| formula | case | method | remark | result |
|---|---|---|---|---|
| adsorbate-free Ge(100) with buckled Ge-Ge dimers in a p(2×2) arrangement | Si atom (in H8NSi3; bonded to 2 H and N, and to Ge of the surface) of reacted trisilylamine (split into H8NSi3 (on Ge) and H (on Ge)), areal coverage of 0.78 per square nanometer | HSE06 ΔSCF on r²SCAN+rVV10 geometries | not checked against measurements; other products may be lower | ΔBE(Si 2p3/2) vs. Si bonded to 3 H and N in SiH3(NSi2H6)(g) -1.53 eV |
| SiO2/Si(001) (model 3) | Si atom (bonded to 4 O at 1.53 to 1.69 Å; 1.5 Å from the defect's centre; 4.0 Å into the amorphous SiO2 from the interface) at an O dangling bond (backed by one Si) (charge -1; 5.5 Å into the amorphous SiO2 from the interface) in a stack | HSE06 | one small model of the interface | IAO atomic charge of silicon in the electronic ground state 1.72 e |
| gaseous InMe2(CH2tBu)⁻ | doublet, anion of: dimethyl(neopentyl)indium | ωB97X-D3(BJ) | - | vibrational zero-point energy 5.937 eV |
| solution-phase reaction H2O2 + GeH2(OH)(GeH3) → H2O + GeH2(OOH)(GeH3) (solvent: water) | in pure water, 1 M undissociated molecules, continuum solvation only | PBE0-D3(BJ)/SMD//B3LYP-D4 | checked against only a few measurements | ΔrG(25 °C) 7.5 kJ/mol |
| amorphous In-Ga-Zn oxide (In:Ga:Zn = 5:1:3) | Zn atom (bonded to 4 O at 1.87 to 2.00 Å), defect-free, quenched sample 2 | LAK on r²SCAN geometries | such values missed their lab check; a learned potential made the glass | ⁶⁷Zn quadrupole coupling constant (C_Q) -22.3 MHz |
| CuAu-I ordered In0.5Ga0.5As | antisite arsenic on the indium sublattice, In and Ga in alternate (001) planes (the real alloy is mostly random), charge +2, atom: In with 4 As at 2.61 to 2.68 Å, 4.2 Å from the defect | r²SCAN ΔSCF | such values missed their lab check, which had only other elements; one k-point can split like atoms by about 0.3 eV | In 3d core-level shift (CLS) referenced to the ideal bulk crystal 0.46 eV; initial-state term of ΔEB(In 3d) (defective minus perfect crystal) 0.47 eV; final-state term of the In 3d CLS (referenced to the defect-free bulk) -0.01 eV |
| second transition state for hydrolysis of the Si–Ge bond in the SiGe cluster model SiH(GeH3)(OH)-GeH3 in water | 3 further explicit waters, in pure water, direct path with no adduct; at this point: H transfer | ωB97M-V/SMD//B3LYP-D4 | - | IAO-derived charge of the silicon center 1.24 e; intrinsic atomic orbital (IAO) charge of the departing germanium -0.18 e |
| substoichiometric polar Pca2_1 HfO2 with uncompensated oxygen vacancies occupying 3.12% of the O sublattice | (111) film at -2% biaxial strain, Hf32O62 cell, uniform polarization reversal with the polar and spacer layers swapping roles | LDA | the same calculation in r2SCAN+rVV10 missed its lab check; real films switch at far lower fields | intrinsic Ec from the steepest slope of the path (forward) 16.7 MV/cm; theoretical intrinsic coercivity from the steepest slope of the polarization-reversal path, backward 12.4 MV/cm |
| amorphous SiO2 with 4.1 OH per nm² | Si atom (in Cl4Si2; bonded to Cl and Si, and to 2 O of the surface) of the adsorbed product of the step O-H* + O-Si(SiCl3)Cl2* → (O)2Si(SiCl3)Cl* + HCl (earlier: Si2Cl6 binds at O-H and loses Cl as HCl; SiCl3 = trichlorosilyl), coverage 0.69 per nm² | PBEsol ΔSCF on r²SCAN+rVV10 geometries | not checked against measurements; one small patch, and a learned potential made the glass; the surface is metastable, as it has a lower form; the product may have lower forms | ΔBE(Si 2p3/2) vs. Si bonded to 3 Cl and Si in Si2Cl6(g) -0.69 eV |
| the reaction CH3CH* + O* → CH2CH* + OH* on Ru(0001) | - | harmonic transition-state theory on optB88-vdW//rev-vdW-DF2 | the same calculation in rev-vdW-DF2 missed its lab check on barriers | log10 of the forward rate constant in s⁻¹ at 200 °C, per site at unit coverages -1.7; log10 of the forward rate constant in s⁻¹ at 300 °C, per site at unit coverages 0.8; log10 of the forward rate constant in s⁻¹ at 400 °C, per site at unit coverages 2.5; lg(k_rev/s⁻¹) at 300 °C, site-normalised, unit coverages 4.8 |
| MoOI* dissociation to MoI* + O* at the (321) surface of molybdenum | - | harmonic transition-state theory on RPBE//rev-vdW-DF2 | - | log₁₀ of the forward rate constant kf (s⁻¹) at 200 °C 6.2; log₁₀ of the forward rate constant kf (s⁻¹) at 300 °C 7.4; log₁₀ of the forward rate constant kf (s⁻¹) at 400 °C 8.2; lg(k_rev/s⁻¹) at 300 °C, site-normalised, unit coverages 7.5 |
| gas-phase reaction GeCl3(OiPr) → GeCl2(OiPr) + Cl | - | r²SCAN-D4//PBE0-D3(BJ) | - | enthalpy of bond dissociation at 298 K 367.2 kJ/mol |